| compound | space group | method | remark | result |
|---|---|---|---|---|
| Ti3TaIr2 | Cmmm | DFT (PBEsol) | - | lowest optical phonon frequency at Γ (imaginary shown as negative) 105.2 cm^-1; total EPC strength λ 0.358; electron MFP at 300 K 9.391 nm |
| ZnBr2 | P-3m1 | BEEF-vdW | without LO-TO splitting | top zone-centre optical mode 190 cm^-1 |
| Rb2ZnO2 | I4/mmm | r2SCAN meta-GGA | - | CBM effective mass 0.57 m_0 |
| trigonal CrTiSe2 | #162 | DFT (PBEsol) | doubtful | K0 74 GPa |